When InGa7O12 [P-1, no. 2] is calculated with r2SCAN, the enthalpy of formation is -2.05 eV/atom.
We ran OFR2 on Ti4PdCu [P4/mmm] and found that its enthalpy of formation is -0.28 eV/atom.
When Zr4MnCu(210) surface [P4/mcc, no. 124] is calculated with r2SCAN, the surface formation energy is 1.98 J m⁻².
When cubic Sc3In is calculated with the RPA on formation and cohesion (on r2SCAN's orbitals) (remark: from fcc In), the formation energy in the random phase approximation is -0.264 eV/atom.
When β-diniobium nitride(20-21) surface [P-31m, no. 162] is calculated with r2SCAN, the surface formation energy is 2.75 J m⁻².
We ran HSE06 on LiBaSb [P6_3/mmc, no. 194] and found that its theoretical energy band gap is 1.29 eV.
When Ba(OCN)I [Pnma, no. 62] is calculated with r2SCAN, the calculated density is 4.26 g cm⁻³, the signed distance to the hull of all other phases (positive above) is 45 meV per atom and the crystal binding energy relative to isolated atoms is 5.25 eV/atom.
We ran r2SCAN on Mg3Zn [P6_3/mmc, no. 194] and found that its V/N is 19.6 Å³/atom.
We ran r2SCAN on ErCoAl [Amm2, no. 38] and found that its V/N is 17.2 Å³/atom.
When NiGaSn [F-43m, no. 216] is calculated with r2SCAN, the net magnetic moment μ is 0.00 μ_B/atom.
When Ag2BeSnTe4 [I-42m, no. 121] is calculated with r2SCAN+rVV10, the K_0 is 48 GPa.
We ran r2SCAN on Zn2Si2AsP3 [C2, no. 5] and found that its V/N is 19.5 Å³/atom.